Calculated properties

At the r2SCAN+rVV10 level, In4Hf2SnO12 (P1) (remark: doubtful: it includes the strain energy of another functional's geometry) shows a formation energy referenced to the P1 phases of In4Sn3O12 and In4Hf3O12 of 8.655 meV per atom.